DFT results

* a-InGaZnO₄ cooled at a rate of 3 × 10¹² K/s, O vacancy (charge +1; the missing O was bonded to 3 In and 1 Zn; nearest metals In at 2.1 Å, Zn at 2.2 Å, In at 2.6 Å, In at 3.1 Å and In at 3.3 Å): HSE06 on r²SCAN geometries (remark: not checked against measurements; a learned potential made the glass; it may ionize in a larger cell; this form is never the stable one in HSE06) rms width of the whole ESR spectrum from In, Ga and H hyperfine coupling 316.5 mT, root-mean-square width of the entire electron spin resonance spectrum arising from indium, gallium and hydrogen hyperfine interactions (neglecting the nucleus that broadens it most) 76.3 mT, fractional spin participation ratio in a supercell of approximately 170 atoms 0.076
* hydroxylated α-cristobalite SiO₂(101) (single silanols, 4.9 OH/nm²), loss peak (mostly the O-H stretch of weakly hydrogen-bonded OH bonded to Si) in the infrared difference spectrum (after less before, reacting groups only, field normal to the surface, 20 cm-1 line width) of the step O-H* + SiMe3Cl → O-SiMe2Cl* + CH4, 1.6 nm² surface cell: r²SCAN+rVV10 (remark: not checked against measurements; the product may have lower forms) IR intensity loss per cell (equivalent single line of the same peak height) 24 km/mol
* free-standing HfO₂(111) (rhombohedral R3 parent phase, thickness of 4 cation layers), indexed using lattice constants 5.1 × 5.1 × 5.1 Å, uncoated, each face named for its polarity prior to relaxation: one-shot HSE06 on r²SCAN+rVV10 orbitals and geometries (remark: not checked against measurements) energy of the uncleaved crystal above the bulk monoclinic phase (space group P21/c) 211.0 meV per cation
* adsorbate-free Ru (0001) facet, surface Ru atom (bonded to 9 Ru, and to S of the adsorbate; level with the adsorbate-free surface's top heavy atom) beside reacted PhSH (split into C6H5S (on Ru) and H (on Ru)), adsorption density 0.99 nm⁻²: PBEsol ΔSCF on r²SCAN+rVV10 geometries (remark: its lab check passed, but had no case like this; other products may be lower) Ru 3d5/2 binding energy (referenced to the Fermi level, calibrated to one measured line) 279.78 eV, E_B(Ru 3d5/2) − E_B(substrate Ru 3d5/2) -0.21 eV
* Si (Fd3̄m), ordered alloy with Ti on 1 of 16 Si sites, Si₁₅Ti (F4̄3m), uncharged cell, pure shear stress on (111) along [112̄], other stresses zero: RPBE true shear stress τ at γ = 19.2% 5.20 GPa, true shear stress τ at γ = 21% 5.16 GPa, true shear stress τ at γ = 22.8% 5.07 GPa, true shear stress τ at γ = 24.5% 4.91 GPa
* amorphous Al₂O₃ with 7.2 OH groups/nm², surface Al atom (bonded to 5 O; 1.9 Å below the adsorbate-free surface's top heavy atom) beside intact adsorbed AlMe2(OiPr), adsorption density 0.90 nm⁻²: r²SCAN+rVV10 (remark: one small patch, and a learned potential made the glass; the surface is metastable, as it has a lower form; a bond of the surface opens) shortest Al–O bond length 1.75 Å, max. Al-O bond distance 2.14 Å
* CF₃(a) → CF₂(a) + F(a) on the Mo(110) facet: harmonic transition-state theory on r²SCAN+rVV10//rev-vdW-DF2 (remark: the same calculation in rev-vdW-DF2 missed its lab check on barriers; further bonds break past the saddle) log10(k_1/s⁻¹), forward step, T = 200 °C 11.9, log10(k_1/s⁻¹), forward step, T = 300 °C 12.1, log10(k_1/s⁻¹), forward step, T = 400 °C 12.3, log10 of the backward rate constant in site⁻¹ s⁻¹ at 300 °C and unit coverages 1.5
* SnZr₂C MAX phase, r2SCAN-optimized geometry: PBEsol ρ₀λ product along a (constant mean free path approximation) 12.8 ×10⁻¹⁶ Ω m², ρλ along the c axis at constant λ 22.5 ×10⁻¹⁶ Ω m², ρ·λ (constant-MFP model, with ρ taken as 3/Tr σ) 15.0 ×10⁻¹⁶ Ω m²